Compound, System, Theory, Remark, "E_rem, lowest value among the sites found, any ligands sourced from the surface [eV]"
"HBr/Si(100) at a coverage of 5.1 HBr per nm², starting from the clean p(2×2) buckled-dimer surface", "removal of one surface atom as SiBr2(g), 1.18 nm² supercell", HSE06//r2SCAN+rVV10, "not checked against measurements; a rebuilt layer, which a real surface needn't reach; an upper bound", 3.05